OFR2 predicts that Cu7Al in I4/mmm (remark: doubtful: it includes the strain energy of another functional's geometry) has a formation energy of -0.09 eV per atom.

optPBE-vdW predicts that NbWRuNi5 in Pmm2 (-3% (001) biaxial strain) has a density of states within about 0.2 eV of the Fermi level of 1.184 states/eV per atom.

HSE06 predicts that Sr2RuAlO6 in Fm-3m (+2% (001) biaxial strain) (remark: not the ground state) has a largest spin moment on one atom of 2.082 μB, an energy relative to the unstrained cell of 8.612 meV/atom and a mean in-plane stress, positive in tension of 6.090 GPa.

LDA gives Ta4V5 in P-3m1 (cell parameters taken from Ta4Nb5) a magnetic moment of 0.00 μB per atom.